DFT results

With DFT (PBEsol), we obtain for rutile GeO₂(100) (d_slab = 6.6 Å) a conduction band minimum below the vacuum level of 6.1 eV. With r²SCAN+SOC, we obtain for a V_Al[0] center (5-fold site) in tetragonal LaAg₂Al₂ in P4/nmm (40-atom supercell, referenced to the pure elements) a formation energy of 1.5 eV. Calculations on orthorhombic Nb₂Ni₂GeSi(010) in Pmc2₁ (d_slab = 7.1 Å) with PET-OMat-S (machine-learned potential) yield a surface formation energy of 2.1 J m⁻². Calculations on orthorhombic Pb₂SnSe₃ in Cmmm with DFT (r2SCAN) yield a V/N of 29 A^3/atom. Calculations on orthorhombic Cr₅Co(100) in Cmmm (d_slab = 5.9 Å) with PBEsol+DMFT yield a largest paramagnetic-state d-shell local moment at long times of 1.291 Bohr magnetons, an instantaneous d-shell moment (maximum over sites) of 2.494 Bohr magnetons and a quasiparticle mass enhancement of 2.016. Calculations on orthorhombic NiPt₂Ag₅ in Cmmm with DFT (PBEsol) yield a V/N of 15 A^3/atom. Calculations on monoclinic Hf₆C₅O(010) in C2/m (d_slab = 9.8 Å) with r²SCAN+D3(BJ)-ATM (remark: doubtful) yield a D(E) averaged from about 0.2 eV below to about 0.2 eV above EF of 0.334 states/eV per atom. Calculations on a Cuᵢ[0] center in cubic perovskite BaSnO₃ (40 atoms/cell) with hybrid DFT (HSE06) yield a theoretical largest spacing between adjacent energy levels near the Fermi level of 1.517 eV and a theoretical energy gap between occupied and unoccupied states of 0.000 eV. As measured, undoped BaSnO3 (perovskite, Pm-3m) has a band gap of 3.1 eV.